r2SCAN with HSE06 band edges gives the interface between Be and AlGaAs2(001) (remark: this method failed a lab check: a barrier's change between two contacts on one III–V crystal; this method failed a lab check: a barrier's change between two nitrides or other such compounds on Si or Ge) an Ec − EF at the interface of 0.80 eV and an EF − Ev at the interface of 0.94 eV. r2SCAN+rVV10 with HSE06 band edges predicts that monoclinic Y2SiO5(11-1) on top of monoclinic In6S7(001) has a valence band offset of Y2SiO5 with respect to In6S7 of -2.52 eV and a conduction band offset of Y2SiO5 with respect to In6S7 of 3.34 eV. r2SCAN+rVV10 gives trigonal PtS2(0001)/cubic LiI(100) a W_sep of 0.22 J/m^2, a shortest distance across the interface of 3.63 Å and an interfacial dipole energy of 0.31 eV. r2SCAN+rVV10 with HSE06 band edges predicts that tetragonal HfSiO4(100) on top of trigonal Pr2O3(0001) (remark: 4f levels left out) has a valence band offset of HfSiO4 with respect to Pr2O3 of -1.16 eV and a conduction band offset of HfSiO4 with respect to Pr2O3 of 0.93 eV. r2SCAN+rVV10 gives Fm-3m LiI(100) on F-43m InAs(100) a W_sep of 0.53 J/m^2, a shortest distance across the interface of 2.72 Å and an interfacial dipole energy of -0.37 eV. r2SCAN+rVV10 with HSE06 band edges gives the tetragonal NbP(103)/cubic Bi4Ge3O12(110) interface (remark: this method failed a lab check: a barrier's change between two metals on one substrate) an EF − Ev at the interface of 2.78 eV. r2SCAN+rVV10 gives hexagonal C(0001)/rhombohedral Ba3Nb2O8(0001) (remark: this method failed a lab check: work of separation) a W_sep of 0.32 J/m^2. r2SCAN with HSE06's opening predicts that SiO2(amorphous)/HfO2(largely crystalline) with a layer of 75% Y–25% Ga mixed oxide (remark: a learned potential made the glass) has a calculated Eg(slab) of 5.015 eV.